compound, space group, system, functional, remark, result
ordered Mg₀.₂₅Hg₀.₇₅Te, "P4̄3m, No. 215", -, BEEF-vdW, -, modulus of rigidity (Hill average) 11.21 GPa; polycrystalline Young's modulus (Hill) 29.92 GPa; elastic modulus C11 38.95 GPa; elastic modulus C12 25.82 GPa; elastic modulus C44 16.04 GPa; Voigt-Reuss-Hill Poisson ratio ν_VRH 0.335
CaSnTeO₆, "P312, No. 149", -, MACE-MPA-0 (machine-learned potential), -, modulus of rigidity (Hill average) 48.83 GPa; polycrystalline Young's modulus (Hill) 125.2 GPa; elastic modulus C11 222.1 GPa; elastic modulus C12 100.5 GPa; elastic modulus C13 50.36 GPa; elastic modulus C33 103.3 GPa
Cu₄ZnPb, "P1̄, No. 2", -, PET-OMat-S (machine-learned potential), -, modulus of rigidity (Hill average) 12.25 GPa; polycrystalline Young's modulus (Hill) 34.80 GPa; Voigt-Reuss-Hill Poisson ratio ν_VRH 0.421; polycrystalline longitudinal sound velocity 3.055 km s⁻¹; transverse elastic wave velocity in the polycrystal 1.128 km s⁻¹; θD from the mean sound velocity 154.1 K
Cs2BaCd2S4, C2/m, -, SevenNet-0 (machine-learned potential), -, modulus of rigidity (Hill average) 10.53 GPa; polycrystalline Young's modulus (Hill) 27.48 GPa; Voigt-Reuss-Hill Poisson ratio ν_VRH 0.304; polycrystalline longitudinal sound velocity 2.983 km s⁻¹; transverse elastic wave velocity in the polycrystal 1.581 km s⁻¹; θD from the mean sound velocity 163.8 K
Ni₂Ru₃, "Immm, No. 71", -, SevenNet-l3i5 (machine-learned potential), -, modulus of rigidity (Hill average) 69.11 GPa; polycrystalline Young's modulus (Hill) 191.2 GPa; Voigt-Reuss-Hill Poisson ratio ν_VRH 0.383; polycrystalline longitudinal sound velocity 5.783 km s⁻¹; transverse elastic wave velocity in the polycrystal 2.516 km s⁻¹; θD from the mean sound velocity 361.7 K
H₅AsCl₂, "Imm2, No. 44", -, PBEsol+D3, -, modulus of rigidity (Hill average) 3.01 GPa; polycrystalline Young's modulus (Hill) 8.57 GPa; Voigt-Reuss-Hill Poisson ratio ν_VRH 0.424
Mn₄N, "Pm3̄m, No. 221", -, SevenNet-0 (machine-learned potential), -, modulus of rigidity (Hill average) 61.15 GPa; polycrystalline Young's modulus (Hill) 169.4 GPa; elastic modulus C11 350.7 GPa; elastic modulus C12 192.6 GPa; elastic modulus C44 51.44 GPa; Voigt-Reuss-Hill Poisson ratio ν_VRH 0.385
Sc₆Si₂BC, "C2/m, No. 12", -, PET-OMat-S (machine-learned potential), -, modulus of rigidity (Hill average) 48.10 GPa; polycrystalline Young's modulus (Hill) 122.4 GPa; Voigt-Reuss-Hill Poisson ratio ν_VRH 0.272; polycrystalline longitudinal sound velocity 6.904 km s⁻¹; transverse elastic wave velocity in the polycrystal 3.861 km s⁻¹; θD from the mean sound velocity 488.8 K
Cs₂AuP, "Cmcm, No. 63", -, SevenNet-0 (machine-learned potential), doubtful: it relaxed to a cell whose proportions differ from the given one's by over 8%, modulus of rigidity (Hill average) 4.88 GPa; polycrystalline Young's modulus (Hill) 13.16 GPa; Voigt-Reuss-Hill Poisson ratio ν_VRH 0.347; polycrystalline longitudinal sound velocity 1.927 km s⁻¹; transverse elastic wave velocity in the polycrystal 0.932 km s⁻¹; θD from the mean sound velocity 94.05 K
MgSn₄Te₅, "I4/m, No. 87", -, DFT-PBEsol, -, modulus of rigidity (Hill average) 26.69 GPa; polycrystalline Young's modulus (Hill) 67.34 GPa; elastic modulus C11 111.2 GPa; elastic modulus C12 25.55 GPa; elastic modulus C13 7.44 GPa; elastic modulus C33 120.4 GPa
Hg3ZnSe3Te, Pm, -, Stillinger-Weber (force field), -, modulus of rigidity (Hill average) 20.27 GPa; polycrystalline Young's modulus (Hill) 53.97 GPa; Voigt-Reuss-Hill Poisson ratio ν_VRH 0.331; polycrystalline longitudinal sound velocity 3.249 km s⁻¹; transverse elastic wave velocity in the polycrystal 1.632 km s⁻¹; θD from the mean sound velocity 179.2 K
MgZn₂S₃, "P3̄m1, No. 164", -, DFT-PBEsol, -, modulus of rigidity (Hill average) 51.15 GPa; polycrystalline Young's modulus (Hill) 129.5 GPa; elastic modulus C11 163.2 GPa; elastic modulus C12 58.97 GPa; elastic modulus C13 53.84 GPa
MgY₂Ag, "P4mm, No. 99", -, PET-OMat-S (machine-learned potential), -, modulus of rigidity (Hill average) 20.80 GPa; polycrystalline Young's modulus (Hill) 54.07 GPa; relative energy vs. the P4/mmm polymorph 64.62 meV atom⁻¹; Voigt-Reuss-Hill Poisson ratio ν_VRH 0.300; polycrystalline longitudinal sound velocity 3.814 km s⁻¹; transverse elastic wave velocity in the polycrystal 2.039 km s⁻¹
YLuC₃N₆, "R3, No. 146", -, MACE-MPA-0 (machine-learned potential), -, modulus of rigidity (Hill average) 26.42 GPa; polycrystalline Young's modulus (Hill) 72.22 GPa; elastic modulus C11 97.23 GPa; elastic modulus C12 59.60 GPa; elastic modulus C13 84.92 GPa; elastic modulus C33 270.6 GPa
B₃AlSb₄, "Amm2, No. 38", -, DFT-PBEsol, -, modulus of rigidity (Hill average) 52.64 GPa; polycrystalline Young's modulus (Hill) 130.3 GPa; Voigt-Reuss-Hill Poisson ratio ν_VRH 0.238; Vickers hardness predicted by an empirical model 7.949 GPa; polycrystalline longitudinal sound velocity 5.286 km s⁻¹; transverse elastic wave velocity in the polycrystal 3.100 km s⁻¹
Ni9AuSi2, P4/mmm, -, SevenNet-l3i5 (machine-learned potential), -, modulus of rigidity (Hill average) 59.63 GPa; polycrystalline Young's modulus (Hill) 162.7 GPa; elastic modulus C11 247.8 GPa; elastic modulus C12 169.5 GPa; elastic modulus C13 178.5 GPa; elastic modulus C33 251.0 GPa
LiSnNO, "Pmmn, No. 59", on the lattice of LiTiNO, PET-OMAD-S (machine-learned potential), -, modulus of rigidity (Hill average) 120.1 GPa; polycrystalline Young's modulus (Hill) 304.5 GPa; Voigt-Reuss-Hill Poisson ratio ν_VRH 0.268; polycrystalline longitudinal sound velocity 7.247 km s⁻¹; transverse elastic wave velocity in the polycrystal 4.080 km s⁻¹; θD from the mean sound velocity 650.7 K
Ag₂NiAl₃, "P3m1, No. 156", -, EAM (force field), doubtful: it relaxed to a cell whose proportions differ from the given one's by over 8%, modulus of rigidity (Hill average) 31.07 GPa; polycrystalline Young's modulus (Hill) 84.72 GPa; elastic modulus C11 167.3 GPa; elastic modulus C12 95.16 GPa; elastic modulus C13 69.44 GPa; elastic modulus C33 139.1 GPa
In₂Ga₃Al₂As₇, "R3m, No. 160", -, PET-OMat-S (machine-learned potential), -, modulus of rigidity (Hill average) 32.72 GPa; polycrystalline Young's modulus (Hill) 82.38 GPa; elastic modulus C11 105.2 GPa; elastic modulus C12 35.40 GPa; elastic modulus C13 28.74 GPa; elastic modulus C33 116.9 GPa
InCdGaF₆, "P312, No. 149", -, PET-MAD-S 1.6 (machine-learned potential), -, modulus of rigidity (Hill average) 9.01 GPa; polycrystalline Young's modulus (Hill) 24.95 GPa; elastic modulus C11 71.63 GPa; elastic modulus C12 53.60 GPa; elastic modulus C13 24.90 GPa; elastic modulus C33 30.94 GPa
ordered Cs₀.₇₅K₀.₂₅O₂, "C2, No. 5", -, SevenNet-l3i5 (machine-learned potential), -, modulus of rigidity (Hill average) 6.13 GPa; polycrystalline Young's modulus (Hill) 16.16 GPa; Voigt-Reuss-Hill Poisson ratio ν_VRH 0.317; polycrystalline longitudinal sound velocity 2.619 km s⁻¹; transverse elastic wave velocity in the polycrystal 1.355 km s⁻¹; θD from the mean sound velocity 157.8 K
AgScTe₂, "I4̄2d, No. 122", -, PET-OMat-S (machine-learned potential), -, modulus of rigidity (Hill average) 3.03 GPa; polycrystalline Young's modulus (Hill) 8.82 GPa; elastic modulus C11 36.76 GPa; elastic modulus C12 32.71 GPa; elastic modulus C13 34.27 GPa; elastic modulus C33 39.60 GPa
Ba₄Au₂BiP, "Pmmm, No. 47", -, PET-OMat-S+D3(BJ) (machine-learned potential), -, modulus of rigidity (Hill average) 17.79 GPa; polycrystalline Young's modulus (Hill) 45.66 GPa; Voigt-Reuss-Hill Poisson ratio ν_VRH 0.284; polycrystalline longitudinal sound velocity 2.794 km s⁻¹; transverse elastic wave velocity in the polycrystal 1.536 km s⁻¹; θD from the mean sound velocity 159.6 K
Hf₃Zr₃PdSb₂, "P6̄2m, No. 189", -, PET-OMAD-S (machine-learned potential), -, modulus of rigidity (Hill average) 56.23 GPa; polycrystalline Young's modulus (Hill) 145.1 GPa; elastic modulus C11 194.6 GPa; elastic modulus C12 76.81 GPa; elastic modulus C13 88.38 GPa; elastic modulus C33 145.7 GPa
Fe₃Co₃Ni, "I4mm, No. 107", -, EAM (force field), -, modulus of rigidity (Hill average) 47.35 GPa; polycrystalline Young's modulus (Hill) 128.2 GPa; elastic modulus C11 246.6 GPa; elastic modulus C12 56.39 GPa; elastic modulus C13 137.6 GPa; elastic modulus C33 157.2 GPa
Ti₂N₂Se, "P3̄m1, No. 164", on the lattice of Ti2N2S, MACE-MPA-0 (machine-learned potential), -, modulus of rigidity (Hill average) 68.84 GPa; polycrystalline Young's modulus (Hill) 183.8 GPa; elastic modulus C11 281.4 GPa; elastic modulus C12 164.6 GPa; elastic modulus C13 125.2 GPa; elastic modulus C33 283.3 GPa
Pb₄CdS₅, "R3̄m, No. 166", -, PET-MAD-S 1.6 (machine-learned potential), -, modulus of rigidity (Hill average) 22.83 GPa; polycrystalline Young's modulus (Hill) 60.75 GPa; elastic modulus C11 83.38 GPa; elastic modulus C12 47.35 GPa; elastic modulus C13 47.37 GPa; elastic modulus C33 87.55 GPa
ZnGeO3, R32, -, SevenNet-l3i5 (machine-learned potential), -, modulus of rigidity (Hill average) 59.69 GPa; polycrystalline Young's modulus (Hill) 161.3 GPa; elastic modulus C11 280.2 GPa; elastic modulus C12 172.9 GPa; elastic modulus C13 103.5 GPa; elastic modulus C33 306.3 GPa
C₅H₉NSe₃S, "P1, No. 1", -, MACE-MPA-0+D3(BJ) (machine-learned potential), -, modulus of rigidity (Hill average) 2.50 GPa; polycrystalline Young's modulus (Hill) 6.89 GPa; Voigt-Reuss-Hill Poisson ratio ν_VRH 0.379
CoAg4Cu5, P3m1, -, PET-OMat-S (machine-learned potential), -, modulus of rigidity (Hill average) 33.23 GPa; polycrystalline Young's modulus (Hill) 91.08 GPa; elastic modulus C11 172.3 GPa; elastic modulus C12 110.3 GPa; elastic modulus C13 76.95 GPa; elastic modulus C33 181.8 GPa
Y₄LaIn₃O₁₂, "P1̄, No. 2", -, MACE-MPA-0 (machine-learned potential), -, modulus of rigidity (Hill average) 49.10 GPa; polycrystalline Young's modulus (Hill) 131.0 GPa; Voigt-Reuss-Hill Poisson ratio ν_VRH 0.335; polycrystalline longitudinal sound velocity 5.716 km s⁻¹; transverse elastic wave velocity in the polycrystal 2.850 km s⁻¹; θD from the mean sound velocity 393.5 K
Pt₇Ag₄, "C2/m, No. 12", -, EAM (force field), -, modulus of rigidity (Hill average) 53.97 GPa; polycrystalline Young's modulus (Hill) 148.6 GPa; Voigt-Reuss-Hill Poisson ratio ν_VRH 0.377; polycrystalline longitudinal sound velocity 3.925 km s⁻¹; transverse elastic wave velocity in the polycrystal 1.744 km s⁻¹; θD from the mean sound velocity 236.1 K